{"formula": "La4Ni4Fe3RuAl8", "sg": "I-42m", "xc": "SevenNet-l3i5 (machine-learned potential)", "ΘD (elastic) [K]": 233.7}
{"formula": "Zr2V3Cr", "sg": "#166", "case": "Ta-on-vanadium substitution (Ta_V), 1 in 12", "xc": "HSEsol", "DOS within ~0.4 eV of EF [states/eV per atom]": 0.784}
{"formula": "NbSe2IBr", "sg": "P-1", "case": "sheet, 4 layers", "xc": "HSE06+D3(BJ)", "electron affinity [eV]": 3.85}
{"formula": "TaSn2S3Se3", "sg": "P3m1", "case": "As substituting for Se (site 1 of 3), 1 in 12", "xc": "HSE06+D3(BJ)", "DOS within ~0.4 eV of EF [states/eV per atom]": 0.217}
{"formula": "D022 NbAl3", "sg": "I4/mmm", "case": "(100) surface, 5.7 Å film", "xc": "PBEsol", "DOS within ~0.2 eV of EF [states/eV per atom]": 0.703}
{"formula": "Bi2Sb2S3Te3", "case": "isolated sheet", "xc": "r²SCAN+rVV10", "electron affinity [eV]": 4.93}
{"formula": "WMoS2Te2", "sg": "Pm", "case": "neutral W-on-Mo antisite (site 1 of 2), 24-atom cell", "xc": "DD-PBE0", "theoretical largest eigenvalue gap in the neighborhood of the Fermi level [eV]": 0.970, "theoretical HOMO-LUMO energy gap ΔEHL [eV]": 0.970}
{"formula": "SrSnO3", "sg": "#74", "case": "Ir-on-Sn substitution (Ir_Sn), 1 in 6", "xc": "HSE06", "theoretical HOMO-LUMO energy gap ΔEHL [eV]": 1.669, "total spin magnetic moment of the cell [μ_B]": 1, "highest spin magnetic moment among all atomic sites [μ_B]": 0.588}